Simulation summary

With r²SCAN+SOC, we obtain for a (100) slab of ScTeY (#129) (film thickness 12.6 Å) (remark: doubtful: it includes the strain energy of another functional's geometry) a surface energy of 0.90 J/m2.
With DFT-HSE06, we obtain for the (010) surface of FrPbBi (Imm2) (7.2 Å film) a surface energy of 0.12 J/m2.
Calculations on a (11-20) slab of AgMg4PdPt2 (#166) (film thickness 11.2 Å) with PET-OMat-S (machine-learned potential) yield a surface energy of 0.99 J/m2.
With PBEsol+SOC, we obtain for a (001) slab of rocksalt neptunium arsenide (film thickness 14.3 Å) a surface energy of 1.07 J/m2.
With DFT-PBEsol, we obtain for the (100) surface of CaNiCN (P4/nmm) (5.1 Å film) a surface energy of 1.57 J/m2.
With PET-OMAD-S (machine-learned potential), we obtain for a (010) slab of Ag7Ga2Zn2 (#44) (film thickness 5.9 Å) a surface energy of 0.88 J/m2.
With DFT-HSE06, we obtain for the (10-10) surface of YSc2S3 (P-3m1) (12.9 Å film) (remark: doubtful: it includes the strain energy of another functional's geometry) a surface energy of 1.10 J/m2.
Calculations on the (101) surface of V3B2 (P4/mbm) (9.2 Å film) with PET-MAD-S 1.6 (machine-learned potential) yield a surface energy of 4.11 J/m2.
Calculations on the (100) surface of Pd5Ag7 (C2/m) (19.3 Å film) with DFT-PBEsol yield a surface energy of 1.41 J/m2.
With PET-OMat-S (machine-learned potential), we obtain for a (010) slab of CCoFeGe2La2 (#8) (film thickness 4.0 Å) a surface energy of 1.33 J/m2.
Calculations on a (0001) slab of In3Mg4 (#176) (film thickness 7.9 Å) with DFT-PBEsol yield a surface energy of 0.49 J/m2.
With DFT-r2SCAN, we obtain for a (100) slab of Mg2Rh2Sr (#127) (film thickness 7.8 Å) a surface energy of 1.39 J/m2.